Mo(CO)6 on hydroxylated monoclinic ZrO2(-111) with 4.5 bridging OH per nm², associative (non-dissociative) adsorption at 0.75 nm⁻² | r2SCAN+rVV10 | shortest bond from adsorbate O to surface Zr: 2.61 Å | maximum adsorption-induced Mo–C bond length change: -0.030 Å